DFT results

Formula, Space group, System, Method, Remark, Work function Φ [eV]
Al4Cu2Co, -, "slab cut parallel to the (100) plane, roughly 12 angstroms thick, using the ordered phase's crystallographic axes, outermost aluminum atoms replaced by magnesium", DFT-r2SCAN, -, 3.70
SrLaO4, Cm, "(010) surface, 4.1 Å film", BLYP, -, 3.86
Ga2Rh3V (110), #123, 4.0 Å thin film, HSE12s, -, 4.53
FeRuSrGe2 (100), #119, 6.1 Å thin film, DFT-r2SCAN, -, 3.56
V2Pd3, Cmcm, "(001) surface, 6.5 Å film", DFT-PBEsol, doubtful, 4.85
CuNi (100), #62, 10.5 Å thin film, vdW-DF2, -, 5.20
GaLa6Sb2 (10-10), #189, 22.1 Å thin film, r²SCAN+D3(BJ)-ATM+SOC, -, 2.90
ZnBaGe, -, "slab cut parallel to the (11-20) plane, about 9 Å thick, with lanthanum in place of the outermost barium", DFT-HSE06, doubtful: this k-mesh is coarse for a metal, 3.29